DFT results

1. Cu [Fm-3m], Mo-Cl pair (Mo on Cu's site and Cl on Cu's site), 108-site supercell, 4.92 Å apart, on lattice sites 5.05 Å apart, sharing 1 host neighbour: r2SCAN meta-GGA minimum Cl-Cu distance 2.41 Å, Cl off-site displacement 0.15 Å